First-principles data

- amorphous Ga-Zn oxide (Ga:Zn = 2:1), O atom (bonded to 2 Ga and 1 Zn; 3.92 Å from the defect) at interstitial H (charge -1; as a hydroxyl; nearest metals Ga at 2.5 Å, Zn at 2.5 Å, Zn at 2.5 Å, Zn at 2.6 Å and Ga at 2.7 Å): LAK on r²SCAN geometries (remark: such values missed their lab check; a learned potential made the glass; metals trap two of the electrons; includes a lasting rearrangement of the glass) oxygen-17 quadrupolar coupling C_Q 5.26 MHz
- a-InGaO (In:Ga = 1:5), O atom (bonded to 3 Ga at 1.81 to 1.93 Å), quenched, defect-free, sample ID 5: DFT (r2SCAN) (remark: such values missed their lab check; a learned potential made the glass) oxygen-17 quadrupolar coupling C_Q 3.94 MHz, ηQ 0.62
- a-InZnO (In:Zn = 1:5), O atom (bonded to 1 In and 3 Zn; 2.75 Å from the defect) at interstitial H (charge -1; as H on metal; nearest metals Zn at 1.7 Å, In at 1.9 Å, In at 2.8 Å, Zn at 2.8 Å and Zn at 2.9 Å): HSE06 on r²SCAN geometries (remark: such values missed their lab check; a learned potential made the glass; usually not the lowest form at this charge) oxygen-17 quadrupolar coupling C_Q -3.18 MHz
- a-InGaO (In:Ga = 1:2), O atom (bonded to 2 In and 2 Ga; 3.19 Å from the defect) at an O vacancy (charge +2; the missing O was bonded to 2 In and 1 Ga; nearest metals Ga at 2.2 Å, In at 2.5 Å, Ga at 2.5 Å, In at 2.9 Å and In at 3.5 Å): DFT (r2SCAN) (remark: such values missed their lab check; a learned potential made the glass) oxygen-17 quadrupolar coupling C_Q -3.03 MHz, ηQ 0.70
- a-In–Ga–Zn–O with cation ratio In:Ga:Zn = 2:3:1, O atom (bonded to 2 Ga at 1.80 to 1.81 Å), quenched, defect-free, sample ID 5: HSE06 on r²SCAN geometries (remark: such values missed their lab check; a learned potential made the glass) oxygen-17 quadrupolar coupling C_Q -5.06 MHz
- a-GaZnO (Ga:Zn = 1:1), O atom (neighbours Ga at 1.88 Å (which has 4 O), Zn at 1.91 Å (4 O), Zn at 1.94 Å (4 O), Zn at 2.35 Å (4 O); 2.41 Å from the defect) at interstitial H (charge -1; as H on metal; nearest metals Zn at 1.7 Å, Ga at 1.8 Å, Zn at 2.6 Å, Ga at 2.7 Å and Zn at 2.7 Å): LAK on r²SCAN geometries (remark: such values missed their lab check; a learned potential made the glass; usually not the lowest form at this charge) oxygen-17 quadrupolar coupling C_Q 3.29 MHz, ηQ 0.46
- amorphous In-Ga-Zn oxide (In:Ga:Zn = 2:1:3), O atom (bonded to 2 In and 2 Ga; 3.26 Å from the defect) at an O vacancy holding one H (charge -1; as H on metal; the missing O was bonded to 1 In and 3 Zn; nearest metals Zn at 2.0 Å, Zn at 2.2 Å, In at 2.2 Å, Zn at 2.4 Å and Zn at 3.2 Å): LAK on r²SCAN geometries (remark: such values missed their lab check; a learned potential made the glass; it may ionize in a larger cell; metals trap two of the electrons, and in HSE06 such forms are almost never as stable as charge +1) oxygen-17 quadrupolar coupling C_Q 2.86 MHz
- a-InZnO (In:Zn = 2:1), O atom (bonded to 3 In and 1 Zn; 2.84 Å from the defect) at interstitial H (charge -1; as H on metal; nearest metals Zn at 1.6 Å, Zn at 1.8 Å, Zn at 2.9 Å, In at 2.9 Å and In at 3.1 Å): HSE06 on r²SCAN geometries (remark: such values missed their lab check; a learned potential made the glass; usually not the lowest form at this charge) oxygen-17 quadrupolar coupling C_Q -3.26 MHz
- a-GaZnO (Ga:Zn = 5:1), O atom (bonded to 2 Ga and 1 Zn; 2.92 Å from the defect) at an O vacancy with one H 2.9 Å away (charge -1; as H on metal; the missing O was bonded to 3 Ga; the metals nearest to the vacant site are Ga at 1.6 Å, Ga at 1.6 Å, Ga at 2.1 Å, Ga at 3.4 Å and Ga at 3.4 Å): LAK on r²SCAN geometries (remark: such values missed their lab check; a learned potential made the glass; metals trap two of the electrons) oxygen-17 quadrupolar coupling C_Q 4.46 MHz
- a-In–Ga–Zn–O with cation ratio In:Ga:Zn = 3:2:1, O atom (bonded to 2 In and 1 Ga; 2.48 Å from the defect) at an O vacancy holding two H (charge 0; as two H on metals; the missing O was bonded to 3 In and 1 Ga; nearest metals In at 2.1 Å, Ga at 2.2 Å, In at 2.4 Å, In at 2.4 Å and Ga at 3.7 Å): DFT (r2SCAN) (remark: such values missed their lab check; a learned potential made the glass) oxygen-17 quadrupolar coupling C_Q 4.99 MHz, ηQ 0.48
- a-InGaZnO4 obtained at a quenching rate of 3 K ps⁻¹, O atom (bonded to 1 In, 1 Ga and 2 Zn at 1.85 to 2.17 Å), quenched, defect-free, sample ID 6: HSE06 on r²SCAN geometries (remark: such values missed their lab check; a learned potential made the glass) oxygen-17 quadrupolar coupling C_Q 4.59 MHz
- a-In–Ga–Zn–O with cation ratio In:Ga:Zn = 3:1:1, O atom (bonded to 2 In, 1 Ga and 1 Zn; 2.88 Å from the defect) at interstitial H (charge -1; as a hydroxyl; nearest metals Zn at 2.5 Å, Ga at 2.7 Å, In at 2.7 Å, Zn at 2.7 Å and In at 2.9 Å): HSE06 on r²SCAN geometries (remark: such values missed their lab check; a learned potential made the glass; it may ionize in a larger cell; metals trap two of the electrons, and in HSE06 such forms are almost never as stable as charge +1) oxygen-17 quadrupolar coupling C_Q -2.55 MHz
- a-InGaO (In:Ga = 2:1), O atom (bonded to 3 In; 2.62 Å from the defect) at an O vacancy with one H 4.3 Å away (charge -1; as H on metal; the missing O was bonded to 2 In and 1 Ga; the metals nearest to the vacant site are In at 1.8 Å, In at 2.0 Å, In at 2.2 Å, In at 2.3 Å and In at 3.8 Å): LAK on r²SCAN geometries (remark: such values missed their lab check; a learned potential made the glass; it may ionize in a larger cell; metals trap two of the electrons, and in HSE06 such forms are almost never as stable as charge +1) oxygen-17 quadrupolar coupling C_Q 4.17 MHz
- amorphous In-Ga-Zn oxide (In:Ga:Zn = 1:2:1), O atom (bonded to 3 Ga at 1.84 to 1.91 Å), defect-free, quenched sample 5: DFT (r2SCAN) (remark: such values missed their lab check; a learned potential made the glass) oxygen-17 quadrupolar coupling C_Q 4.31 MHz, ηQ 0.47
- a-In–Ga–Zn–O with cation ratio In:Ga:Zn = 1:4:1, O atom (bonded to 3 Ga; 2.48 Å from the defect) at interstitial H (charge +1; as a hydroxyl; nearest metals Zn at 2.4 Å, Ga at 2.5 Å, Ga at 2.5 Å, In at 2.7 Å and In at 2.8 Å): LAK on r²SCAN geometries (remark: such values missed their lab check; a learned potential made the glass) oxygen-17 quadrupolar coupling C_Q 4.39 MHz
- a-InGaO (In:Ga = 3:1), O atom (bonded to 3 In and 1 Ga at 1.88 to 2.29 Å), quenched, defect-free, sample ID 5: HSE06 on r²SCAN geometries (remark: such values missed their lab check; a learned potential made the glass) oxygen-17 quadrupolar coupling C_Q 1.82 MHz
- a-GaZnO (Ga:Zn = 1:2), O atom (bonded to 1 Ga and 3 Zn; 2.65 Å from the defect) at an O vacancy holding one H (charge -1; as H on metal; the missing O was bonded to 1 Ga and 2 Zn; nearest metals Zn at 1.3 Å, Zn at 2.0 Å, Ga at 2.7 Å, Ga at 3.2 Å and Ga at 3.4 Å): LAK on r²SCAN geometries (remark: such values missed their lab check; a learned potential made the glass; metals trap two of the electrons, and in HSE06 such forms are almost never as stable as charge +1) oxygen-17 quadrupolar coupling C_Q -3.13 MHz
- a-GaZnO (Ga:Zn = 1:5), O atom (bonded to 3 Zn at 1.91 to 1.96 Å), quenched, defect-free, sample ID 4: HSE06 on r²SCAN geometries (remark: such values missed their lab check; a learned potential made the glass) oxygen-17 quadrupolar coupling C_Q 3.83 MHz
- a-In–Ga–Zn–O with cation ratio In:Ga:Zn = 1:1:4, O atom (bonded to 4 Zn; 3.40 Å from the defect) at interstitial H (charge -1; as a hydroxyl; nearest metals Zn at 2.3 Å, Zn at 2.7 Å, Zn at 2.7 Å, Ga at 2.8 Å and In at 2.8 Å): LAK on r²SCAN geometries (remark: such values missed their lab check; a learned potential made the glass; metals trap two of the electrons, and in HSE06 such forms are almost never as stable as charge +1; includes a lasting rearrangement of the glass) oxygen-17 quadrupolar coupling C_Q 1.88 MHz
- a-InGaO (In:Ga = 1:1), O atom (bonded to 4 In at 2.12 to 2.37 Å), quenched, defect-free, sample ID 8: DFT (r2SCAN) (remark: such values missed their lab check; a learned potential made the glass) oxygen-17 quadrupolar coupling C_Q 2.58 MHz, ηQ 0.63
- a-In–Ga–Zn–O with cation ratio In:Ga:Zn = 1:3:2, O atom (bonded to 1 In and 2 Ga; 3.23 Å from the defect) at an O vacancy (charge +2; the missing O was bonded to 2 In and 1 Ga; nearest metals In at 2.2 Å, Ga at 2.8 Å, In at 3.0 Å, Zn at 3.2 Å and Ga at 3.3 Å): DFT (r2SCAN) (remark: such values missed their lab check; a learned potential made the glass) oxygen-17 quadrupolar coupling C_Q 5.38 MHz, ηQ 0.21
- a-InZnO (In:Zn = 1:3), O atom (bonded to 4 Zn at 1.95 to 2.02 Å), quenched, defect-free, sample ID 7: HSE06 on r²SCAN geometries (remark: such values missed their lab check; a learned potential made the glass) oxygen-17 quadrupolar coupling C_Q -1.62 MHz
- a-InZnO (In:Zn = 5:1), O atom (bonded to 3 In; 3.42 Å from the defect) at interstitial H (charge -1; as a hydroxyl; nearest metals Zn at 2.5 Å, Zn at 2.6 Å, In at 2.7 Å, In at 2.7 Å and In at 2.8 Å): DFT (r2SCAN) (remark: such values missed their lab check; a learned potential made the glass; it may ionize in a larger cell; metals trap two of the electrons, and in HSE06 such forms are almost never as stable as charge +1) oxygen-17 quadrupolar coupling C_Q 4.17 MHz, ηQ 0.47
- a-InZnO (In:Zn = 1:2), O atom (bonded to 1 In and 3 Zn; 3.32 Å from the defect) at an O vacancy with one H 2.6 Å away (charge -1; as H on metal; the missing O was bonded to 2 In and 1 Zn; the metals nearest to the vacant site are Zn at 1.7 Å, In at 1.7 Å, In at 1.9 Å, In at 3.2 Å and Zn at 3.7 Å): DFT (r2SCAN) (remark: such values missed their lab check; a learned potential made the glass; metals trap two of the electrons, and in HSE06 such forms are almost never as stable as charge +1) oxygen-17 quadrupolar coupling C_Q -2.89 MHz, ηQ 0.54